Simulation summary

a C vacancy with N in place of Si beside it near the interface of SiO2 on the polar faces of 4H-SiC, 3.8 Å into the 4H-SiC from interface 1, the Si face, (0001), of 4H-SiC against SiO2; HSE (remark: one site in one model; the defect moves or rebonds away from this site; includes a wider rearrangement of the stack; this method missed its lab check); thermodynamic charge-state transition energy (-1/-2) measured from the valence band top of 4H-SiC: 2.10 eV; thermodynamic charge-state transition energy (-2/-3) measured from the valence band top of 4H-SiC: 2.72 eV